First-principles data

hexagonal HfMnGe (P-62m, No. 189) (transition: Curie) was studied in r2SCAN disordered spins, where its mean-field Curie temperature from disordered spins equals 1547 K.